Computed values

compound; case; method; remark; ΔE_IS relative to a lone neutral passivated DB and HF gas [eV]; transition-state energy E_TS referenced to the isolated neutral passivated dangling bond and HF(g) [eV]; ΔE_rxn (separated reactants → separated products) [eV]
dangling bond on a Si atom bound to one other Si and two O atoms in the vicinity of the SiO₂ interface on (110) Si₀.₇₅Ge₀.₂₅ pseudomorphic to Si; 1.4 Å into the amorphous SiO2 from interface 1, total charge 0, reaction: Si-H + HF → Si-F + H2; DFT-r2SCAN; "one path at one site in one model; not checked against measurements"; -0.38; 1.07; -1.53
SiO₂ on a Si(001) substrate (model #2); Si dangling bond (backed by three Si, a centre of the Pb family) near the interface, 1.2 Å into the Si from interface 2, total charge 0, reaction: Si-H + HF → Si-F + H2; DFT-r2SCAN; "one path at one site in one model; not checked against measurements"; -0.09; 1.48; -0.80
Si dangling bond backed by two C and one N near the nitrided SiO₂/4H-SiC(11-20) interface; 0.6 Å into the 4H-SiC from interface 1, total charge 0, reaction: Si-H + HF → Si-F + H2; HISS; "one path at one site in one model; an end point may not be fully relaxed; not checked against measurements"; 0.21; 1.61; -1.28